First-principles data

* hexagonal BaSrGa2Se5 in P6_3/m: r2SCAN mass per unit volume 4.66 g cm⁻³, energy relative to competing phases 267 meV/atom, cohesion energy 3.72 eV per atom
* tetragonal YTa3V2Fe12 in I-4m2: r2SCAN mass per unit volume 9.44 g cm⁻³, energy relative to competing phases 91 meV/atom, cohesion energy 5.19 eV per atom, electronic DOS g(E_F) 1.04 per eV per atom
* tetragonal Ta3Be12C10 in P4/mmm: r2SCAN mass per unit volume 6.49 g cm⁻³, energy relative to competing phases 198 meV/atom, cohesion energy 6.00 eV per atom, electronic DOS g(E_F) 0.08 per eV per atom
* BaGe2O4 in Pnma: r2SCAN mass per unit volume 4.72 g cm⁻³, energy relative to competing phases 76 meV/atom, cohesion energy 5.13 eV per atom
* RbBeSb in Pnma: r2SCAN mass per unit volume 3.77 g cm⁻³, energy relative to competing phases 27 meV/atom, cohesion energy 2.72 eV per atom
* triclinic HgBeO2 in P1: r²SCAN+rVV10 mass per unit volume 8.45 g cm⁻³, energy relative to competing phases 109 meV/atom, cohesion energy 4.21 eV per atom
* rhombohedral AgInS2 in R3m: r2SCAN mass per unit volume 5.43 g cm⁻³, energy relative to competing phases 59 meV/atom, cohesion energy 3.31 eV per atom; vs measured: AgInS2 (chalcopyrite, I-42d): density = 5 g/cm³ (X-ray)
* tetragonal Ag3Ga2P3 in P-4m2: r²SCAN+rVV10 mass per unit volume 6.25 g cm⁻³, energy relative to competing phases 239 meV/atom, cohesion energy 3.30 eV per atom, electronic DOS g(E_F) 0.27 per eV per atom
* orthorhombic ordered Rb0.5Li0.5NO3 in P2_12_12_1: r2SCAN mass per unit volume 2.54 g cm⁻³, cohesion energy 3.92 eV per atom
* monoclinic Ta3Ir3Bi2 in Cm: r²SCAN+rVV10 mass per unit volume 15.33 g cm⁻³, energy relative to competing phases 49 meV/atom, cohesion energy 7.05 eV per atom, electronic DOS g(E_F) 0.55 per eV per atom
* trigonal BaTi(BO3)2 in P-31c: r²SCAN+rVV10 mass per unit volume 4.21 g cm⁻³, energy relative to competing phases 13 meV/atom, cohesion energy 6.78 eV per atom
* hexagonal Ti2Fe3P in P6_3/mmc: r2SCAN mass per unit volume 6.43 g cm⁻³, energy relative to competing phases 63 meV/atom, cohesion energy 5.01 eV per atom, electronic DOS g(E_F) 0.48 per eV per atom
* orthorhombic Mo7C2 in Cmcm: r2SCAN mass per unit volume 9.48 g cm⁻³, energy relative to competing phases 124 meV/atom, cohesion energy 6.04 eV per atom, electronic DOS g(E_F) 0.50 per eV per atom
* triclinic Mn7Fe16O32 in P-1: r²SCAN+U mass per unit volume 4.85 g cm⁻³
* Sr3Nb2As4 in Pmn21: r2SCAN mass per unit volume 5.17 g cm⁻³, energy relative to competing phases 88 meV/atom, cohesion energy 4.32 eV per atom, electronic DOS g(E_F) 0.56 per eV per atom
* triclinic Zn2GeO3 in P-1: r2SCAN mass per unit volume 5.07 g cm⁻³, energy relative to competing phases 51 meV/atom, cohesion energy 4.08 eV per atom
* SrSc2IrO6 in R3: r2SCAN mass per unit volume 6.42 g cm⁻³, energy relative to competing phases 111 meV/atom, cohesion energy 6.17 eV per atom, electronic DOS g(E_F) 0.19 per eV per atom
* orthorhombic BaNb2Co2As4 in Amm2, NM calculation: r2SCAN mass per unit volume 6.85 g cm⁻³, cohesion energy 4.56 eV per atom, electronic DOS g(E_F) 0.597 per eV per atom
* monoclinic Bi2NiSiS6 in P2_1/c: r²SCAN+rVV10 mass per unit volume 4.90 g cm⁻³, energy relative to competing phases 132 meV/atom, cohesion energy 3.76 eV per atom
* hexagonal Nb9PdAs7 in P-6: r2SCAN mass per unit volume 8.45 g cm⁻³, energy relative to competing phases 36 meV/atom, cohesion energy 5.51 eV per atom, electronic DOS g(E_F) 0.43 per eV per atom
* orthorhombic CuMnSiO4 in F222: r²SCAN+U mass per unit volume 4.61 g cm⁻³, energy relative to competing phases 100 meV/atom
* monoclinic MgSc2S4 in P2/m: r2SCAN mass per unit volume 2.84 g cm⁻³, cohesion energy 5.10 eV per atom
* Nb2Fe in I4/mmm: r2SCAN mass per unit volume 8.35 g cm⁻³, energy relative to competing phases 88 meV/atom, cohesion energy 5.78 eV per atom, electronic DOS g(E_F) 0.58 per eV per atom
* Sn6Ge in R-3: r2SCAN mass per unit volume 5.58 g cm⁻³, energy relative to competing phases 22 meV/atom, cohesion energy 3.33 eV per atom, electronic DOS g(E_F) 0.01 per eV per atom
* cubic Sr2FeH6 in Fm-3m: r2SCAN mass per unit volume 3.88 g cm⁻³, energy relative to competing phases -140 meV/atom, cohesion energy 3.05 eV per atom
* Zn2SiO4 phase II: PBEsol mass per unit volume 4.67 g cm⁻³, energy relative to competing phases 15 meV/atom; vs measured: Zn2SiO4 (willemite, R-3): density = 4 g/cm³ (specific gravity of mineral)
* triclinic K2Nb3VO11 in P1: r2SCAN mass per unit volume 4.67 g cm⁻³, energy relative to competing phases 48 meV/atom, cohesion energy 6.06 eV per atom
* orthorhombic CoSn2O6 in Pbcn: r²SCAN+U+rVV10 mass per unit volume 6.79 g cm⁻³, energy relative to competing phases 122 meV/atom
* monoclinic CsFeO2 in P2_1/c: r²SCAN+U mass per unit volume 4.59 g cm⁻³, energy relative to competing phases 73 meV/atom
* cubic Mn3MoN4 in I-43m: r2SCAN mass per unit volume 6.93 g cm⁻³, energy relative to competing phases 99 meV/atom, cohesion energy 4.83 eV per atom, electronic DOS g(E_F) 0.27 per eV per atom
* orthorhombic Ti6MnGe in Pmna: r2SCAN mass per unit volume 5.32 g cm⁻³, energy relative to competing phases 34 meV/atom, cohesion energy 4.65 eV per atom, electronic DOS g(E_F) 1.08 per eV per atom
* triclinic Co2MnSiO6 in P-1: r²SCAN+U mass per unit volume 4.84 g cm⁻³, energy relative to competing phases 68 meV/atom